First-principles data

Cu7Zn (Fm-3m, no. 225), neutral copper-on-zinc antisite, 32-atom supercell, Cu-rich conditions by GGA-PBEsol -> defect formation enthalpy ΔH_f -0.06 eV
Sc6Si2Te3Se (P-1), neutral Se-on-Te antisite (site 1 of 2), 36-atom cell, from the pure elements by r²SCAN+SOC (remark: doubtful: it includes the strain energy of another functional's geometry) -> defect formation enthalpy ΔH_f -0.92 eV
La2Ir4Sn3Ge (P-4m2, no. 115), neutral iridium monovacancy (site 3 of 3), 30-site supercell, all Δμ = 0 relative to the elemental phases by r²SCAN+SOC (remark: doubtful: it includes the strain energy of another functional's geometry) -> defect formation enthalpy ΔH_f 0.81 eV
HfZrW2C4 (C2/m, no. 12), neutral zirconium-on-tungsten antisite, 32-site supercell, all Δμ = 0 relative to the elemental phases by GGA-PBEsol (remark: doubtful: it relaxed to a cell whose proportions differ from the given one's by over 8%) -> defect formation enthalpy ΔH_f -1.62 eV